First-principles data

Formula & Symmetry & Case & Method & Energy above the competing phase assemblage in the local-density approximation [meV atom⁻¹] \\
\hline
Fe3As2P4 & Pnnm & compare: mixture & LDA against the same mixture & 15 \\